At the r2SCAN+rVV10 level, a free-standing (100) slab of polar orthorhombic (Pca21) HfO2 with 2 cation layers (polar axis c, with 2 H2O taken up on each face per 25 Å² cell) (remark: this method missed its lab check; rough, as the bare film leaves this phase) shows an energy change from the bare film (per H2O taken up, negative if favorable) of -1.417 eV.

According to r2SCAN on r2SCAN+rVV10 geometries, a free-standing (011) slab of polar orthorhombic (Pca21) ZrO2 with 8 cation layers (polar axis c, with 1 HCl taken up on each face per 38 Å² cell) (remark: not checked against measurements; includes the effect of the field from its faces' net charge; it may have no barrier to the lower form; rough, as the bare film leaves this phase; only metastable) has an energy change from the bare film (per HCl taken up, negative if favorable) of -1.330 eV.